With r²SCAN+rVV10, we obtain for trigonal NaTlThCl6 [P-31c, no. 163] a quadrupole coupling size (Cl) of 5.70 MHz and a highest NQR line (Cl) of 3.11 MHz.
With r²SCAN, we obtain for tetragonal Ti2ZnAl [P4/mmm, no. 123] a net magnetic moment of 0.0 μB per atom.
Calculations on trigonal ZrTi3C2 [P-3m1, no. 164] with r²SCAN yield a plasma frequency of 2.50 eV, a rms Fermi velocity of 2.55 ×10⁵ m/s, a resistivity times mean free path of 21.8 ×10⁻¹⁶ Ω m², a lowest plasma frequency of 2.22 eV, a highest plasma frequency of 2.62 eV and a resistivity times mean free path along best axis of 20.4 ×10⁻¹⁶ Ω m².
Calculations on monoclinic Hf2IrGe [P2_1/m, no. 11] with r²SCAN yield a formation energy of -0.9 eV per atom.
Calculations on tetragonal Mg2HgCdS4 [I-42m, no. 121] with r²SCAN yield a computed least direct gap of 2.03 eV and a computed band gap with spin-orbit coupling of 2.02 eV.
Calculations on rhombohedral ZnCoTi(PO4)3 [R3c, no. 161] with HSE06 yield a sizes of the largest moments within atomic spheres (Co) of 3.13 μB.
With r²SCAN+rVV10, we obtain for monoclinic Cr2NbSe6 [C2/m, no. 12] a site moments (Cr) of 2.73 μB and a site moments (Nb) of 0.15 μB.
With r²SCAN, we obtain for trigonal NaTlOsF6 [P312, no. 149] a formation energy of -2.2 eV per atom.
With r²SCAN, we obtain for tetragonal Mg3Pd4Sn [I4/mmm, no. 139] a mean Bader charge (Mg) of 1.60 e, a mean Bader charge (Pd) of -1.29 e and a mean Bader charge (Sn) of 0.37 e.
With r²SCAN, we obtain for Cu2MnGeS4 [Pmn21] a mean spins with what they induce (Mn) of 5 μB.
Calculations on monoclinic TiMo4Al [C2/m, no. 12] with r²SCAN yield a mean Bader charge (Ti) of 1.17 e, a mean Bader charge (Mo) of -0.47 e and a mean Bader charge (Al) of 0.70 e.
With r²SCAN, we obtain for Na3AmTa4O12 [Amm2] a magnetisation of 0.32 T and a spin polarisation at Fermi level of -3 %.
With r²SCAN, we obtain for monoclinic Nb2Pd4Pt [C2/m, no. 12] a field gradient Vzz (Nb) of 1.22 ×10²¹ V/m², a field gradient's asymmetry (Nb) of 0.44, a quadrupole coupling size (Nb) of 9.46 MHz and a highest NQR line (Nb) of 1.55 MHz.
With r²SCAN, we obtain for orthorhombic Zr2Zn3In [Fmmm, no. 69] an interband ε2 (0.5 eV) of 35, an interband ε2 (0.75 eV) of 25, an interband ε2 (1 eV) of 25, an interband ε2 (1.25 eV) of 20, an interband ε2 (1.5 eV) of 22 and an interband ε2 (2 eV) of 18.
With HSE06, we obtain for trigonal VBrCl [P3m1, no. 156] a computed least direct gap of 4.20 eV.
Calculations on KRhZnH6 [P312] with HSE06 yield a computed least direct gap of 4.14 eV and a computed band gap with spin-orbit coupling of 3.00 eV.